Relaxed structures from a DFT study of O on As's site next to a vacancy of Al in AlAs (F-43m)

They can include metastable forms and reference structures, such as a clean host or a free molecule. Learned potentials proposed many of the starting structures, and made any amorphous part.

A periodic cell (Al127As127O), relaxed in r2SCAN:
255
Lattice="-11.3574 11.3574 11.3574 11.3574 -11.3574 11.3574 11.3574 11.3574 -11.3574" pbc="T T T"
Al 11.38 8.605 -8.604
Al 8.599 11.368 -8.6
As 12.771 7.149 -7.15
As 7.098 7.097 -7.098
As 9.956 9.952 -7.122
As 7.146 12.767 -7.148
Al 8.528 8.526 -5.698
Al 5.706 11.356 -5.708
As 12.772 4.277 -4.278
As 9.935 7.101 -4.27
As 7.101 9.931 -4.268
As 4.276 12.771 -4.277
As 7.078 4.247 -4.246
As 4.247 7.07 -4.243
Al 14.199 5.685 -2.853
Al 5.654 2.816 -2.804
Al 17.037 2.836 -2.836
Al 2.82 5.635 -2.805
Al 8.516 5.673 -2.843
Al 5.674 8.509 -2.841
Al 11.36 8.517 -2.846
Al 8.518 11.356 -2.845
Al 5.68 14.197 -2.846
Al 2.835 17.038 -2.835
As 7.088 1.412 -1.402
As 12.772 1.422 -1.417
As 4.317 4.303 -1.397
As 9.939 4.258 -1.424
As 15.615 4.263 -1.424
As 1.421 7.097 -1.419
As 7.105 7.101 -1.421
As 12.78 7.098 -1.424
As 4.259 9.936 -1.424
As 9.942 9.939 -1.425
As 1.42 12.773 -1.42
As 7.099 12.778 -1.424
As 4.261 15.617 -1.421
Al 11.354 -0.007 0.008
Al 17.037 0.004 -0.005
Al 5.57 0.108 0.049
Al 8.513 2.842 0
Al 14.196 2.843 0
Al 0.038 5.633 -0.019
Al 5.709 5.689 0.05
Al 11.36 5.677 -0.005
Al 2.843 8.516 0.003
Al 8.526 8.522 0.002
Al 5.678 11.359 -0.005
Al 2.84 14.196 0
Al 0.005 17.038 -0.006
As 1.424 -1.282 1.287
As 4.112 1.647 1.274
As 7.049 -1.379 1.398
As 12.77 -1.437 1.437
As 18.47 -1.411 1.409
As 9.933 1.415 1.42
As 15.616 1.418 1.421
As 7.115 4.254 1.445
As 12.778 4.263 1.424
As -1.401 7.069 1.407
As 4.273 7.119 1.434
As 9.942 7.095 1.416
As 1.416 9.936 1.418
As 7.1 9.944 1.415
As -1.437 12.771 1.436
As 4.263 12.778 1.422
As 1.419 15.617 1.421
As -1.406 18.473 1.41
As 1.447 4.299 1.475
Al 2.889 0.107 2.731
Al 5.673 -2.819 2.833
Al 17.046 -2.835 2.835
Al 8.497 -0.003 2.834
Al 14.196 -0.008 2.841
Al 0.037 2.817 2.814
Al 5.625 2.811 2.786
Al 11.356 2.833 2.835
Al 17.045 2.837 2.835
Al -2.834 5.671 2.835
Al 8.528 5.676 2.846
Al 14.2 5.684 2.845
Al -0.001 8.509 2.834
Al 5.688 8.532 2.848
Al 11.363 8.513 2.831
Al 2.835 11.359 2.838
Al 8.516 11.364 2.831
Al -0.006 14.197 2.84
Al 5.684 14.201 2.844
Al -2.831 17.048 2.834
Al 2.839 17.05 2.831
Al 11.352 -2.867 2.865
Al 2.889 5.687 2.869
Al -2.867 11.356 2.865
As 4.238 -1.38 4.21
As 1.438 1.412 4.249
As 7.081 1.427 4.241
As -1.406 4.247 4.238
As 9.924 9.923 4.237
As 7.094 -4.254 4.254
As 9.929 -1.426 4.258
As 15.619 -1.431 4.261
As 12.778 1.416 4.258
As 4.284 4.254 4.276
As 9.944 4.252 4.261
As 15.624 4.261 4.26
As -4.258 7.097 4.258
As 1.419 7.101 4.265
As 7.098 7.094 4.258
As 12.78 7.11 4.272
As -1.428 9.931 4.261
As 4.255 9.944 4.26
As -4.308 12.767 4.306
As 1.416 12.778 4.259
As 7.11 12.779 4.27
As -1.427 15.62 4.259
As 4.26 15.624 4.257
Al 2.844 -2.815 5.646
Al 0.003 17.066 5.647
Al 5.688 -5.678 5.68
Al 8.523 -2.856 5.683
Al 14.193 -2.856 5.686
Al 0.015 0.006 5.669
Al 5.674 -0.003 5.658
Al 11.352 -0.004 5.674
Al -2.833 2.836 5.667
Al 2.84 2.842 5.674
Al 8.507 2.835 5.667
Al 14.201 2.836 5.675
Al -5.683 5.69 5.686
Al -0.003 5.673 5.675
Al 5.686 5.677 5.689
Al 11.363 5.669 5.675
Al -2.858 8.526 5.688
Al 2.842 8.522 5.686
Al 8.512 8.51 5.672
Al 11.335 11.332 5.654
Al -0.005 11.356 5.678
Al 5.671 11.363 5.676
Al -2.85 14.194 5.684
Al 2.837 14.203 5.674
Al -5.682 17.029 5.682
Al -5.76 11.368 5.758
As 9.951 -4.282 7.111
As 4.259 -4.249 7.08
As 1.423 -1.421 7.093
As 7.098 -1.427 7.089
As 12.776 -1.422 7.095
As -1.417 1.418 7.092
As 4.26 1.415 7.094
As 9.933 1.418 7.093
As -4.258 4.262 7.091
As 1.416 4.258 7.099
As 7.101 4.252 7.104
As 12.782 4.254 7.099
As -7.107 7.115 7.111
As -1.43 7.101 7.095
As 4.256 7.095 7.103
As 9.925 7.077 7.085
As 1.415 9.939 7.102
As 7.077 9.923 7.084
As -4.282 9.952 7.115
As 12.741 9.955 7.115
As 9.951 12.737 7.111
As -1.425 12.775 7.1
As 4.254 12.782 7.099
Al 8.596 -5.762 8.527
Al 5.706 -2.867 8.512
Al 11.36 -2.842 8.52
Al 2.848 -0.007 8.515
Al 8.514 -0.004 8.512
Al 14.202 0 8.508
Al -0.01 2.846 8.519
Al 5.676 2.833 8.517
Al 11.355 2.835 8.515
Al -2.871 5.708 8.52
Al 2.835 5.677 8.52
Al 8.516 5.669 8.523
Al -0.006 8.517 8.52
Al 5.671 8.513 8.523
Al 11.334 8.495 8.494
Al -5.764 8.605 8.539
Al 8.494 11.331 8.495
Al -2.849 11.364 8.532
Al 2.837 11.36 8.521
Al 0.001 14.203 8.508
As 10.064 -7.243 9.924
As 7.145 -4.31 9.926
As 4.277 -1.438 9.931
As 9.935 -1.422 9.936
As 1.423 1.422 9.933
As 7.098 1.416 9.938
As -1.438 4.277 9.932
As 4.264 4.263 9.938
As 9.939 4.254 9.942
As -4.311 7.149 9.93
As 1.416 7.098 9.94
As 7.112 7.11 9.94
As 12.773 7.106 9.933
As -1.425 9.937 9.94
As 4.255 9.938 9.942
As 9.956 9.955 9.901
As -7.231 10.075 9.941
As 7.105 12.773 9.933
Al -8.525 8.546 11.35
Al 8.54 -8.526 11.354
Al 5.688 -5.684 11.354
Al 8.527 -2.857 11.353
Al 2.846 -2.842 11.353
Al 0.004 0.003 11.354
Al 5.681 -0.008 11.356
Al 11.348 0 11.362
Al -2.843 2.846 11.355
Al 2.841 2.843 11.356
Al 8.515 2.836 11.361
Al -5.686 5.692 11.357
Al -0.013 5.686 11.359
Al 5.686 5.684 11.36
Al -2.872 8.543 11.361
Al 2.836 8.515 11.363
Al 8.542 8.539 11.351
As 10.067 -9.949 12.639
As 7.11 -7.108 12.768
As 4.266 -4.26 12.778
As 1.425 -1.42 12.772
As 7.102 -1.431 12.779
As -1.418 1.425 12.772
As 4.261 1.418 12.776
As -4.26 4.267 12.777
As 1.416 4.263 12.775
As 7.1 4.261 12.783
As -7.107 7.116 12.768
As -1.438 7.108 12.776
As 4.26 7.098 12.783
Al 5.676 -2.836 14.206
Al 2.836 0.003 14.197
Al 0.004 2.836 14.197
Al 5.675 2.837 14.205
Al -2.838 5.68 14.205
Al 2.837 5.674 14.205
As 4.249 -1.411 15.629
As 1.416 1.415 15.622
As -1.412 4.25 15.627
As 4.251 4.25 15.627
As 1.409 7.048 15.662
Al 2.834 -2.818 17.059
Al -2.819 2.835 17.055
Al 2.836 2.831 17.057
Al 0.01 5.596 17.113
As -4.248 4.25 18.463
As 4.121 1.409 18.584
As 1.406 4.115 18.581
Al 2.489 0.148 20.037
Al 0.151 2.474 20.026
O 1.058 1.059 20.934
Al 0.163 0.149 22.363

A periodic cell (Al127As127O), relaxed in HSE06:
255
Lattice="-11.3649 11.3649 11.3649 11.3649 -11.3649 11.3649 11.3649 11.3649 -11.3649" pbc="T T T"
Al 11.389 8.613 -8.611
Al 8.606 11.374 -8.606
As 12.779 7.155 -7.155
As 7.152 12.775 -7.153
As 7.104 7.101 -7.101
As 9.963 9.959 -7.126
Al 11.369 5.713 -5.714
Al 8.535 8.532 -5.701
Al 5.711 11.363 -5.711
As 12.78 4.28 -4.28
As 9.942 7.105 -4.271
As 7.106 9.938 -4.27
As 4.28 12.779 -4.279
As 7.084 4.249 -4.249
As 4.251 7.078 -4.248
Al 14.208 5.689 -2.854
Al 17.049 2.837 -2.836
Al 8.523 5.676 -2.844
Al 5.679 8.516 -2.842
Al 11.368 8.522 -2.847
Al 8.525 11.363 -2.846
Al 5.683 14.206 -2.846
Al 2.836 17.049 -2.835
As 7.091 1.407 -1.395
As 12.781 1.423 -1.416
As 4.349 4.336 -1.425
As 9.946 4.26 -1.423
As 15.626 4.266 -1.424
As 1.422 7.104 -1.419
As 7.113 7.108 -1.421
As 12.788 7.102 -1.424
As 4.262 9.943 -1.424
As 9.95 9.947 -1.425
As 1.421 12.781 -1.42
As 7.104 12.786 -1.424
As 4.263 15.627 -1.42
Al 11.362 -0.008 0.01
Al 17.049 0.003 -0.003
Al 8.519 2.843 0
Al 14.205 2.845 0.002
Al 11.368 5.68 -0.004
Al 2.845 8.524 0.005
Al 8.535 8.53 0.003
Al 5.682 11.367 -0.003
Al 2.842 14.206 0.002
Al 0.005 17.049 -0.004
Al 5.565 0.113 0.067
Al 5.728 5.702 0.062
As 1.429 -1.28 1.289
As 4.095 1.668 1.255
As 7.053 -1.381 1.4
As 12.779 -1.439 1.439
As 18.482 -1.412 1.411
As 9.939 1.414 1.423
As 15.626 1.419 1.423
As 12.787 4.265 1.427
As -1.408 7.078 1.41
As 4.277 7.126 1.436
As 9.948 7.098 1.419
As 1.416 9.943 1.421
As 7.106 9.951 1.417
As -1.438 12.779 1.439
As 4.265 12.786 1.425
As 1.42 15.627 1.423
As -1.406 18.485 1.413
As 7.12 4.25 1.452
As 1.417 4.335 1.508
Al 2.908 0.113 2.725
Al 5.678 -2.822 2.838
Al 17.058 -2.838 2.839
Al 8.502 -0.005 2.838
Al 14.205 -0.008 2.843
Al 0.028 2.806 2.828
Al 5.621 2.796 2.781
Al 11.363 2.834 2.838
Al 17.056 2.838 2.839
Al -2.838 5.674 2.839
Al 8.534 5.678 2.85
Al 14.209 5.688 2.849
Al -0.002 8.516 2.838
Al 11.37 8.517 2.833
Al 2.837 11.367 2.842
Al 8.522 11.371 2.834
Al -0.005 14.206 2.843
Al 5.688 14.21 2.848
Al -2.833 17.059 2.837
Al 2.842 17.061 2.835
Al 11.36 -2.87 2.869
Al 2.903 5.701 2.887
Al 5.694 8.54 2.853
Al -2.871 11.363 2.87
As 4.24 -1.381 4.213
As 7.085 1.427 4.244
As -1.408 4.249 4.243
As 9.93 9.928 4.24
As 7.099 -4.258 4.259
As 9.936 -1.429 4.263
As 15.63 -1.43 4.263
As 1.446 1.407 4.25
As 12.787 1.416 4.262
As 4.292 4.25 4.28
As 9.951 4.254 4.265
As 15.634 4.263 4.265
As -4.261 7.101 4.263
As 1.419 7.108 4.272
As 7.102 7.097 4.262
As 12.788 7.114 4.276
As -1.43 9.938 4.266
As 4.257 9.951 4.265
As -4.312 12.775 4.312
As 1.416 12.786 4.264
As 7.115 12.788 4.274
As -1.426 15.63 4.263
As 4.263 15.634 4.262
Al 2.847 -2.816 5.649
Al 5.691 -5.682 5.686
Al 8.529 -2.859 5.689
Al 14.203 -2.855 5.688
Al 0.017 0.006 5.673
Al 5.678 -0.005 5.662
Al 11.359 -0.004 5.678
Al -2.836 2.838 5.674
Al 2.841 2.843 5.678
Al 8.512 2.834 5.671
Al 14.211 2.837 5.68
Al -5.687 5.694 5.692
Al -0.003 5.676 5.682
Al 5.69 5.678 5.694
Al 11.37 5.671 5.68
Al -2.861 8.532 5.694
Al 2.843 8.53 5.694
Al 8.517 8.514 5.677
Al 11.342 11.337 5.659
Al -0.006 11.363 5.684
Al 5.675 11.371 5.682
Al -2.851 14.203 5.688
Al 2.839 14.213 5.68
Al -5.685 17.039 5.686
Al -5.765 11.375 5.766
As 7.115 -7.113 7.112
As 4.261 -4.252 7.086
As 9.958 -4.287 7.118
As 1.424 -1.423 7.099
As 7.103 -1.429 7.096
As 12.785 -1.423 7.1
As -1.417 1.418 7.097
As 4.263 1.414 7.099
As 9.939 1.418 7.099
As -4.262 4.265 7.098
As 1.417 4.26 7.105
As 7.106 4.254 7.111
As 12.791 4.256 7.106
As -7.112 7.12 7.119
As -1.431 7.105 7.101
As 4.259 7.098 7.108
As 9.93 7.079 7.09
As 1.415 9.947 7.11
As 7.08 9.928 7.09
As -4.286 9.959 7.123
As 12.748 9.959 7.121
As 9.956 12.742 7.116
As -1.428 12.783 7.107
As 4.257 12.791 7.106
Al 8.602 -5.767 8.534
Al 14.18 -5.716 8.546
Al 5.71 -2.87 8.519
Al 11.367 -2.842 8.526
Al 2.85 -0.008 8.521
Al 8.519 -0.004 8.518
Al 14.211 0 8.515
Al -0.01 2.847 8.526
Al 5.678 2.834 8.523
Al 11.363 2.836 8.522
Al -2.874 5.713 8.528
Al 2.836 5.68 8.527
Al 8.521 5.671 8.53
Al -0.007 8.522 8.527
Al 5.674 8.517 8.53
Al 11.341 8.497 8.5
Al -5.77 8.613 8.549
Al 8.499 11.337 8.501
Al -2.852 11.371 8.542
Al 2.838 11.368 8.53
Al 0.001 14.212 8.514
Al -5.696 14.171 8.552
As 10.071 -7.252 9.93
As 7.151 -4.314 9.934
As 4.28 -1.439 9.938
As 9.941 -1.423 9.944
As 1.424 1.423 9.94
As 7.102 1.416 9.946
As -1.44 4.28 9.94
As 4.267 4.265 9.946
As 1.416 7.102 9.948
As 7.117 7.114 9.948
As 12.782 7.11 9.942
As -4.314 7.155 9.939
As -1.426 9.942 9.949
As 9.961 9.959 9.907
As 7.111 12.78 9.941
As 9.946 4.256 9.951
As 4.258 9.944 9.95
As -7.235 10.084 9.953
Al 11.387 -5.717 11.34
Al 8.545 -8.533 11.364
Al 5.691 -5.688 11.363
Al 8.528 -2.855 11.362
Al 2.848 -2.844 11.362
Al 0.005 0.003 11.363
Al 5.683 -0.008 11.365
Al 11.355 0 11.371
Al -2.845 2.848 11.364
Al 2.842 2.845 11.365
Al 8.521 2.837 11.37
Al -5.69 5.696 11.366
Al -0.013 5.689 11.368
Al 5.689 5.687 11.369
Al -2.875 8.549 11.372
Al 2.837 8.52 11.372
Al 8.547 8.543 11.361
Al -8.53 8.552 11.359
As 10.076 -9.958 12.644
As 7.114 -7.113 12.778
As 4.269 -4.263 12.788
As 1.426 -1.421 12.782
As 7.104 -1.43 12.789
As -1.419 1.426 12.782
As 4.263 1.419 12.786
As -4.263 4.269 12.787
As 1.416 4.266 12.785
As 7.105 4.263 12.794
As -7.111 7.12 12.779
As -1.439 7.113 12.786
As 4.263 7.102 12.793
Al 5.679 -2.838 14.218
Al 2.837 0.003 14.208
Al 0.005 2.837 14.208
Al 5.679 2.838 14.216
Al -2.839 5.683 14.216
Al 2.838 5.677 14.216
As 4.252 -1.412 15.642
As 1.416 1.415 15.635
As -1.413 4.252 15.639
As 4.254 4.252 15.638
As 1.41 7.051 15.675
Al 2.836 -2.822 17.072
Al -2.821 2.836 17.068
Al 2.839 2.832 17.07
Al 0.01 5.598 17.127
As 4.12 1.407 18.6
As 1.405 4.113 18.595
Al 0.151 2.465 20.041
Al 2.485 0.143 20.055
O 1.058 1.054 20.948
Al 0.165 0.143 22.375

A periodic cell (Al127As127O, net moment 2 μB), relaxed in HSE06:
255
Lattice="-11.3649 11.3649 11.3649 11.3649 -11.3649 11.3649 11.3649 11.3649 -11.3649" pbc="T T T"
Al 8.589 11.294 -8.524
As 12.66 7.133 -7.133
As 9.979 9.813 -7.14
As 7.143 12.753 -7.121
Al 11.365 11.294 -5.75
Al 11.332 5.682 -5.682
Al 17.034 5.689 -5.689
Al 8.524 8.494 -5.685
Al 14.137 8.526 -5.747
Al 5.694 11.366 -5.688
Al 8.53 14.193 -5.689
Al 5.678 17.048 -5.672
As 7.103 4.263 -4.262
As 12.782 4.266 -4.265
As 18.462 4.265 -4.265
As 15.595 7.121 -4.302
As 7.107 9.941 -4.266
As 12.78 9.94 -4.267
As 4.268 12.793 -4.26
As 9.961 12.753 -4.303
As 7.106 15.622 -4.265
As 9.929 7.089 -4.239
As 4.251 18.476 -4.247
Al 14.207 5.688 -2.853
Al 8.529 11.366 -2.854
Al 5.688 2.847 -2.847
Al 11.365 2.841 -2.841
Al 17.065 2.834 -2.833
Al 8.516 5.675 -2.826
Al 5.682 8.524 -2.841
Al 11.361 8.52 -2.843
Al 2.842 11.37 -2.843
Al 5.674 14.224 -2.833
Al 2.825 17.132 -2.757
As 1.461 1.408 -1.407
As 7.126 1.435 -1.435
As 12.789 1.42 -1.42
As 18.491 1.405 -1.405
As 4.276 4.286 -1.435
As 9.949 4.261 -1.413
As 15.634 4.261 -1.428
As 7.101 7.108 -1.413
As 12.789 7.103 -1.421
As 4.261 9.948 -1.42
As 9.944 9.948 -1.421
As 1.419 12.79 -1.421
As 7.101 12.793 -1.428
As 4.246 15.65 -1.405
As 1.427 18.61 -1.286
Al 5.708 0.025 -0.025
Al 11.368 -0.002 0.002
Al 17.053 -0.008 0.008
Al 8.532 2.844 0.007
Al 14.211 2.843 -0.001
Al 2.866 2.868 -0.025
Al 0.003 5.68 0.005
Al 5.685 5.692 0.007
Al 11.37 5.684 0.003
Al 2.839 8.527 0.002
Al 8.525 8.529 0.002
Al 5.684 11.37 -0.002
Al 2.833 14.213 0.008
Al -0.001 17.116 0.072
Al 0.363 -0.152 0.151
O 1.785 -1.055 1.055
As 7.095 -1.417 1.417
As 12.789 -1.423 1.423
As 18.472 -1.426 1.425
As -1.28 1.286 1.413
As 4.248 1.408 1.381
As 9.948 1.419 1.427
As 15.631 1.421 1.421
As 1.424 4.254 1.417
As 7.091 4.25 1.424
As 12.789 4.261 1.423
As 4.26 7.108 1.427
As 9.94 7.099 1.423
As 1.418 9.948 1.423
As 7.102 9.948 1.423
As 12.783 9.942 1.417
As 4.262 12.79 1.421
As 1.415 15.632 1.425
As -1.383 18.507 1.556
Al 2.689 -0.151 2.477
Al 5.657 -2.835 2.836
Al 11.364 -2.843 2.843
Al 17.049 -2.845 2.845
Al 8.521 -0.005 2.838
Al 14.205 0.009 2.848
Al 0.005 2.816 2.835
Al 5.662 2.821 2.838
Al 11.367 2.844 2.848
Al 17.071 2.823 2.842
Al -2.837 5.671 2.84
Al 2.836 5.68 2.838
Al 8.517 5.677 2.846
Al 14.216 5.677 2.843
Al -0.002 8.523 2.843
Al 5.685 8.526 2.848
Al 11.363 8.522 2.842
Al 2.85 11.365 2.848
Al 8.518 11.375 2.843
Al -0.004 14.208 2.845
Al 5.664 14.23 2.842
Al 2.773 17.112 2.839
Al -2.84 17.051 2.871
As 4.127 -1.412 4.119
As 1.428 1.287 4.12
As 4.23 15.667 4.245
As 7.089 -4.253 4.253
As 12.783 -4.266 4.266
As 18.444 -4.276 4.276
As 9.944 -1.418 4.266
As 15.627 -1.416 4.262
As 7.088 1.411 4.254
As 12.791 1.439 4.281
As -1.413 4.248 4.253
As 4.251 4.248 4.254
As 9.942 4.262 4.27
As 15.64 4.254 4.264
As -4.263 7.095 4.264
As 1.423 7.103 4.266
As 7.102 7.102 4.27
As 12.788 7.099 4.262
As -1.425 9.942 4.266
As 9.94 9.947 4.262
As 4.279 9.95 4.281
As 1.424 12.786 4.262
As 7.095 12.8 4.264
As -1.436 15.604 4.276
Al 5.598 -0.015 5.598
Al 2.826 2.757 5.598
Al 11.36 -5.688 5.689
Al 17.031 -5.69 5.69
Al 8.512 -2.839 5.678
Al 14.203 -2.836 5.681
Al 11.363 0.011 5.688
Al 8.513 2.837 5.683
Al 14.207 2.87 5.712
Al 0.001 5.671 5.678
Al 5.678 5.672 5.683
Al 11.366 5.687 5.694
Al -2.848 8.519 5.689
Al 2.851 8.522 5.688
Al 8.528 8.526 5.694
Al 0.005 11.363 5.681
Al 5.711 11.366 5.712
Al -2.849 14.191 5.69
Al 2.842 14.218 5.677
Al 8.524 14.202 5.693
As 12.782 -7.115 7.115
As 9.935 -4.263 7.104
As 15.619 -4.257 7.104
As 7.052 -1.411 7.052
As 12.782 -1.416 7.104
As 4.246 1.405 7.08
As 9.942 1.435 7.112
As 1.429 4.211 7.052
As 7.106 4.265 7.109
As -1.423 7.095 7.103
As 4.276 7.101 7.111
As 9.952 7.112 7.118
As -4.274 9.941 7.115
As 1.424 9.942 7.104
As -1.416 12.778 7.104
As 4.269 12.793 7.105
As 9.952 12.775 7.118
As 12.794 4.313 7.154
As 7.154 9.954 7.154
Al 11.368 -8.544 8.545
Al 8.524 -5.693 8.528
Al 14.199 -5.673 8.521
Al 5.664 -2.841 8.5
Al 11.357 -2.838 8.521
Al 2.833 -0.008 8.517
Al 8.494 0.002 8.495
Al -0.001 2.823 8.499
Al 5.674 2.834 8.506
Al 11.364 2.866 8.543
Al -2.852 5.683 8.528
Al 2.842 5.653 8.495
Al 8.53 5.69 8.538
Al -5.703 8.528 8.544
Al 0.002 8.517 8.521
Al 5.706 8.523 8.543
Al 11.37 8.53 8.549
Al -8.499 11.39 8.498
Al -2.833 11.358 8.521
Al 2.846 11.366 8.522
Al 8.608 11.35 8.608
As 7.095 -4.264 9.93
As 12.779 -4.257 9.946
As 4.262 -1.421 9.94
As 9.925 -1.415 9.926
As 1.419 1.421 9.94
As 7.101 1.428 9.937
As -1.423 4.254 9.93
As 4.268 4.261 9.937
As 1.426 7.084 9.926
As -1.416 9.938 9.946
As 4.266 9.944 9.944
As 9.952 -7.118 9.955
As 9.962 4.303 9.978
As -4.277 7.111 9.955
As 7.143 7.121 9.977
As -7.117 9.985 9.958
As 10.085 9.952 10.079
Al 8.608 -8.608 11.38
Al 5.711 -5.712 11.364
Al 2.849 -2.848 11.365
Al 8.518 -2.843 11.355
Al -0.008 0.009 11.365
Al 5.684 0.002 11.36
Al 11.357 0 11.356
Al 2.842 2.843 11.36
Al -2.871 2.87 11.364
Al 8.529 2.854 11.364
Al -0.002 5.677 11.355
Al 5.694 5.688 11.364
Al -5.767 5.767 11.38
Al -2.844 8.527 11.37
Al 2.841 8.517 11.356
Al 8.59 8.523 11.437
Al -8.676 8.888 11.516
As 7.154 -7.154 12.776
As 4.279 -4.281 12.78
As 9.94 -4.262 12.783
As 7.102 -1.423 12.782
As -1.44 1.439 12.78
As 4.261 1.421 12.782
As 9.944 1.422 12.782
As -4.313 4.313 12.776
As 1.418 4.261 12.782
As 7.107 4.267 12.79
As -1.421 7.099 12.783
As 4.262 7.103 12.782
As -7.238 7.246 12.778
Al 5.685 -2.848 14.204
Al 2.839 -0.002 14.203
Al 8.525 -0.002 14.201
Al -0.007 2.844 14.204
Al 5.682 2.841 14.206
Al -2.853 5.687 14.204
Al 2.838 5.684 14.201
As 4.26 -1.427 15.622
As 1.414 1.419 15.622
As 7.101 1.413 15.622
As -1.429 4.262 15.629
As 4.254 4.261 15.622
Al 2.836 -2.838 17.05
Al 0.003 -0.005 17.05
Al 5.685 -0.007 17.038
Al 2.834 2.844 17.038
As 4.276 1.435 18.444
As 1.424 -1.417 18.476
